Computed values

Within LAK on r²SCAN geometries, an In atom (neighbours O at 2.07, 2.10, 2.15, 2.19, 2.32 and 2.39 Å; nearest metal In at 3.20 Å; 3.29 Å from the defect) at interstitial H (charge 0; as H on metal; nearest metals Zn at 1.7 Å, Zn at 1.7 Å, Ga at 2.8 Å, In at 3.1 Å and In at 3.2 Å) in amorphous phase of InGaZnO<sub>4</sub> (3 K/ps quench) (remark: a learned potential made the glass; the structure isn't a minimum in HSE06; the isotropic part lacks core polarization; this form is never the stable one in HSE06) is found to have an isotropic ¹¹⁵In HFCC of -49.6 MHz, a ¹¹⁵In hyperfine interaction along the principal axis of weakest coupling of -47.9 MHz, a middle eigenvalue of the In-115 hyperfine matrix (ordered by magnitude) of -49.3 MHz and a principal value of A(¹¹⁵In) with the largest magnitude of -51.6 MHz. An In atom (neighbours O at 2.13, 2.16, 2.17 and 2.37 Å; nearest metal Ga at 3.19 Å; 2.07 Å from the defect) with the most spin in its sphere at an O vacancy (charge +1; the missing O was bonded to 1 In and 2 Ga; nearest metals In at 2.1 Å, Ga at 2.1 Å, Ga at 2.8 Å, Ga at 3.2 Å and Ga at 3.3 Å) in amorphous In-Ga-Zn-O (In:Ga:Zn = 1:3:2) was studied in HSE06 on r²SCAN geometries (remark: not checked against measurements; a learned potential made the glass; it may ionize in a larger cell; this method's Ga and In couplings were 30 to 70% too small in two measured radicals; the isotropic part lacks core polarization; this form is never the stable one in HSE06), where its isotropic ¹¹⁵In HFCC equals 5333 MHz, its ¹¹⁵In hyperfine interaction along the principal axis of weakest coupling equals 5279 MHz, its middle eigenvalue of the In-115 hyperfine matrix (ordered by magnitude) equals 5284 MHz and its principal value of A(¹¹⁵In) with the largest magnitude equals 5437 MHz. An In atom (neighbours O at 2.06, 2.09, 2.13, 2.23 and 2.26 Å; nearest metal Ga at 3.04 Å; 2.41 Å from the defect) at an O vacancy (charge +1; the missing O was bonded to 3 In and 1 Zn; nearest metals In at 1.9 Å, Zn at 2.2 Å, In at 2.3 Å, In at 2.4 Å and Ga at 3.3 Å) in amorphous In-Ga-Zn-O (In:Ga:Zn = 2:1:1) was studied in HSE06 on r²SCAN geometries (remark: not checked against measurements; a learned potential made the glass; this method's Ga and In couplings were 30 to 70% too small in two measured radicals; the isotropic part lacks core polarization; this form is never the stable one in HSE06), where its isotropic ¹¹⁵In HFCC equals 563 MHz, its ¹¹⁵In hyperfine interaction along the principal axis of weakest coupling equals 533 MHz, its middle eigenvalue of the In-115 hyperfine matrix (ordered by magnitude) equals 536 MHz and its principal value of A(¹¹⁵In) with the largest magnitude equals 620 MHz. An In atom (neighbours O at 2.14, 2.15, 2.18, 2.22 and 2.48 Å; nearest metal Zn at 2.90 Å; 5.97 Å from the defect) at an O vacancy holding one H (charge 0; as H on metal; the missing O was bonded to 3 In and 1 Zn; nearest metals Zn at 1.6 Å, In at 2.1 Å, In at 2.2 Å, In at 3.6 Å and In at 3.6 Å) in amorphous In-Ga-Zn-O (In:Ga:Zn = 4:1:1) was studied in LAK on r²SCAN geometries (remark: not checked against measurements; a learned potential made the glass; the isotropic part lacks core polarization; this form is never the stable one in HSE06), where its isotropic ¹¹⁵In HFCC equals 395 MHz, its ¹¹⁵In hyperfine interaction along the principal axis of weakest coupling equals 358 MHz, its middle eigenvalue of the In-115 hyperfine matrix (ordered by magnitude) equals 359 MHz and its principal value of A(¹¹⁵In) with the largest magnitude equals 469 MHz.